DFT results

r2SCAN meta-GGA predicts that CaMgRh2C2 (space group Fmmm) (on the lattice of CaMgRh2N2) has a softest optical mode frequency at q = 0 (negative if unstable) of -46.23 cm^-1.